First-principles data

Crystal, System, Method, Remark, Result
InGaZnO4 with an amorphous structure, "Ga atom (bonded to 4 O; 2.60 Å from the defect) at interstitial H (charge +1; as a hydroxyl; nearest metals Ga at 2.4 Å, Ga at 2.6 Å, In at 2.7 Å, In at 2.8 Å and In at 2.8 Å)", HSE06 on r2SCAN geometries, such values missed their lab check; a learned potential made the glass, quadrupole coupling C_Q of ⁷¹Ga -9.2 MHz
non-crystalline In-Ga oxide of metal composition In:Ga = 1:2, "Ga atom (neighbours O at 1.83, 1.93, 1.93 and 2.34 Å; H at 1.53 Å; nearest metal Ga at 3.00 Å; 1.53 Å from the defect) at an O vacancy holding one H (charge -1; as H on metal; the missing O was bonded to 1 In and 3 Ga; nearest metals In at 2.0 Å, Ga at 2.1 Å, Ga at 2.2 Å, Ga at 2.4 Å and Ga at 3.2 Å)", LAK on r2SCAN geometries, "such values missed their lab check; a learned potential made the glass; metals trap two of the electrons, and in HSE06 such forms are almost never as stable as charge +1", quadrupole coupling C_Q of ⁷¹Ga -36.1 MHz; field-gradient asymmetry η 0.25
amorphous Ga2O3, "Ga atom (bonded to 4 O at 1.83 to 1.90 Å) (the lower in coupling of 2 such), defect-free, quenched sample 1", HSE06 on r2SCAN geometries, such values missed their lab check; a learned potential made the glass, quadrupole coupling C_Q of ⁷¹Ga -26.6 MHz
a-InGaZnO (In:Ga:Zn = 1:3:2), "Ga atom (bonded to 4 O; 3.66 Å from the defect) at an O vacancy holding one H (charge -1; as H on metal; the missing O was bonded to 1 In, 1 Ga and 2 Zn; nearest metals Ga at 1.5 Å, Zn at 1.9 Å, Zn at 2.6 Å, In at 2.7 Å and Ga at 3.6 Å)", r2SCAN, "such values missed their lab check; a learned potential made the glass; it may ionize in a larger cell; metals trap two of the electrons, and in HSE06 such forms are almost never as stable as charge +1", quadrupole coupling C_Q of ⁷¹Ga -19.0 MHz; field-gradient asymmetry η 0.29